* (112̄0)-oriented hcp Au surface [#194], thickness t = 7.1 Å: r2SCAN (remark: doubtful) work function 5.00 eV [experimental value: Au (Fm-3m): work function = 4.9 eV (293 K, typical value)]